Calculated properties

Calculations on rutile vanadium dioxide (P4$_{2}$/mnm) (nonmagnetic calculation) with DFT-LDA yield a calculated VBM–CBM gap of 0.00 eV. In the lab, VO2 (monoclinic) shows a band gap of 0.6 eV (semiconducting phase, approximate value).
Calculations on MgCdSSe (P3m1) (+2.4% biaxial strain in the (10-10) plane) with r2SCAN+D3(BJ) yield a calculated VBM–CBM gap of 1.64 eV.
With GGA-PBEsol, we obtain for ordered KTa$_{0.5}$Nb$_{0.5}$O$_{3}$ (P4mm) a lattice parameter a of 5.632 Å, a cell length c of 4.015 Å, a ρ of 5.842 g/cm3, an average nearest-neighbor distance of 2.121 Å and a minimum pair distance r$_{min}$ around Nb sites of 1.877 Å.
Calculations on Zn$_{3}$SeTe$_{2}$ (P3m1) with GGA-PBEsol yield a lowest q = 0 optical phonon frequency ν$_{opt}$ (minus sign if imaginary) of 36.68 cm⁻¹.